Computed values

[r2SCAN+rVV10] Ru(0001) with no preadsorbed species, band of the in-plane vibration of H bonded to three Ru (mixed with the up-and-down vibration of H bonded to three Ru; the higher in wavenumber of 2 such; one mode per cell) at the reacting site before the step SiH3* → SiH2* + H* (earlier: SiH4 dissociates at its bond to H), 1.0 nm² cell (remark: such values missed their lab check in r2SCAN+rVV10; other bonds also changed, which the equation doesn't show): harmonic frequency ω = 758 cm⁻¹, harmonic wavenumber ν̃ of the deuterated analogue (D instead of H) = 536 cm⁻¹
[hybrid DFT (HSE06)] silicon-I, substitutional zinc paired with chromium at an interstitial site (Zn_Si–Cr_i), charge -1, spin 5/2, about C3v symmetry, nucleus: Si with 4 Si at 2.36 to 2.41 Å and 1 Cr at 2.77 Å, 2.77 Å from the atom with the most spin, mean of 3 alike: Voronoi spin population of the atom = 0.052 electrons, integrated s spin density inside the atomic PAW sphere = -0.001 electrons, site-projected net spin of p character (PAW sphere) = 0.004 electrons, Nd↑ − Nd↓ in the atom's PAW sphere = 0.005 electrons
[r2SCAN ΔSCF on r2SCAN+rVV10 geometries] clean (10-10) surface of GaN, surface Ga atom (bonded to 3 N, and to C of the adsorbate; 0.2 Å above the adsorbate-free surface's top heavy atom) beside reacted Pt(MeCp)Me3 (split into C8H13Pt (on Ga and N) and CH3 (on Ga)), coverage 1.01 per nm² (remark: its lab check passed, but had no case like this; other products may be lower): XPS chemical shift of Ga 2p3/2 from the substrate component = -0.06 eV, initial-state contribution to the Ga 2p3/2 core-level shift relative to the substrate peak = -0.13 eV, ΔBE_final(Ga 2p3/2) vs. substrate peak = 0.07 eV
[DFT-PBEsol] amorphous InGaZnO4 with 6.9 OH per nm², band of the antisymmetric Zn-O stretch of O bonded to Hf and two Zn (one mode per cell) at the reacting site after the step O-H* + O-HfCl3* → (O)2HfCl2* + HCl (earlier: HfCl4 binds at O-H and loses Cl as HCl), 1.2 nm² cell (remark: one small patch, and a learned potential made the glass; the product may have lower forms): mean bond length ⟨r⟩ of the stretching bonds = 1.961 Å
[r2SCAN+rVV10] bare (110)-oriented molybdenum surface, surface Mo atom (bonded to H and 10 Mo, and to Si of the adsorbate; level with the adsorbate-free surface's top heavy atom; one of 3 alike) beside reacted SiH3(NMe2) (split into C2H6NSi (on Mo) and 3 × H (on Mo)), coverage 0.89 per nm² (remark: other products may be lower): Mo–H bond length = 1.90 Å, lower end of the Mo–Mo bond-length range = 2.68 Å, longest Mo–Mo bond length = 3.28 Å, Mo(surface)-Si(adsorbate) bond distance = 2.47 Å
[HSE06 on r2SCAN geometries] amorphous In-Ga-Zn oxide (In:Ga:Zn = 2:3:1), O atom (bonded to 1 In, 1 Ga and 1 Zn; 2.88 Å from the defect) at an O vacancy holding two H (charge +2; as one H on metal and a hydroxyl; the missing O was bonded to 1 In and 2 Ga; nearest metals Ga at 1.9 Å, In at 2.1 Å, Ga at 2.5 Å, In at 3.1 Å and Ga at 3.5 Å) (remark: such values missed their lab check; a learned potential made the glass): ¹⁷O quadrupolar coupling constant C_Q = 4.57 MHz
[r2SCAN+rVV10] hydroxylated bixbyite In2O3(111), with 3.4 bridging OH per nm², reaction O-InCl2* + H2O → O-InCl(OH)* + HCl (co-reactant's ligand exchange; following O-H* + InCl3 → O-InCl2* + HCl; the grafted In is bonded to one O and one OH of the surface), 1.78 nm² cell: In-O bond length of the newly formed bond in the product = 2.04 Å
[r2SCAN ΔSCF on r2SCAN+rVV10 geometries] clean (100) surface of TiN, Si atom (bonded to 3 H and N, and to N of the surface) of intact adsorbed SiH3(NMe2), coverage 0.86 per nm² (remark: its lab check passed, but had no case like this): BE(Si 2p3/2) relative to the Fermi edge with single-line experimental calibration = 101.68 eV
[PBEsol on HSE06 geometries] 4H-SiC in P63mc, Pt on Si's site, 4H polytype, charge -2, spin 1, on the hexagonal site of Si, about C3v symmetry, nucleus: Pt with 4 C at 2.09 to 2.13 Å, part of the defect and with the most spin (remark: the ground state is unsure; a mean over unlike nuclei or directions): Voronoi spin population of the atom = 0.636 electrons
[optB88-vdW//rev-vdW-DF2] SiH3N(CH3)2 adsorption on the Ru/Si-terminated CsCl-type RuSi(110) surface bearing 7.2 Cl per nm², 0.97 nm² cell (remark: the same calculation in rev-vdW-DF2 missed its lab check on clean surfaces; the surface itself rearranges; the layer rearranges into a higher form than its reference, and a lower one may exist): adsorption energy ΔE_ads (exothermic negative) = -1.27 eV
[HSE06 on r2SCAN geometries] amorphous In-Ga-Zn oxide (In:Ga:Zn = 2:1:3), O atom (bonded to 2 Ga and 1 Zn; 3.53 Å from the defect) at an O vacancy holding one H (charge -1; as H on metal; the missing O was bonded to 2 In and 2 Zn; nearest metals Zn at 1.8 Å, Zn at 1.9 Å, In at 2.4 Å, In at 3.1 Å and Zn at 3.5 Å) (remark: such values missed their lab check; a learned potential made the glass; the structure isn't a minimum in HSE06; it may ionize in a larger cell; metals trap two of the electrons, and in HSE06 such forms are almost never as stable as charge +1): ¹⁷O quadrupolar coupling constant C_Q = -4.17 MHz
[B3LYP-D4/C-PCM] first transition state in the aqueous cleavage of the Si-O bond of Si(NH2)2(OH)-OSiH3 (a cluster model of silicon oxynitride) by H3PO4 with H3O⁺, 3 further explicit waters, etchant at 1 mol/L, its parts already together, associative path; at this point: Si-O forms and H transfer: Si–O distance to the leaving group = 1.610 Å, modulus of the imaginary frequency ωi = 48 cm⁻¹, interatomic distance r(Si-O) for the developing bond = 2.909 Å, angle between the incoming and leaving groups at the reaction center = 82 degrees
[r2SCAN on HSE06 geometries] monoclinic HfO2 in P21/c, In on Hf's site next to interstitial Li, charge -1, spin 1/2, about C1 symmetry, nucleus: Hf with 7 O at 2.08 to 2.24 Å, 3.23 Å from the atom with the most spin (remark: this charge is never the stable one): Voronoi spin population of the atom = 0.141 electrons
[ωB97M-V//ωB97X-D3(BJ)] gaseous Ru(SiHCl2)Cl3: multiplicity of the most stable spin state = 3
[hybrid DFT (HSE06)] cubic indium phosphide in No. 216, cadmium incorporated on the indium sublattice paired with a phosphorus-on-indium antisite (CdIn–PIn), in its lowest form at each charge (remark: a charge isn't stable at this strain): change in defect formation energy at +1.5% volumetric strain under hydrostatic deformation, charge state -1, Fermi level at the VBM = 74 meV, formation energy shift for q = -1 at EF = EV under +2% in-plane biaxial strain on (001), energetically preferred orientation = -57 meV
[RPBE on r2SCAN geometries] RuTi in Pm-3m, Mn migration by the vacancy mechanism, on Ru's site, paired with a vacancy of Ru (remark: the same calculation in r2SCAN missed its lab check; an upper bound): extrinsic diffusion activation energy (fixed vacancy concentration) = 3.93 eV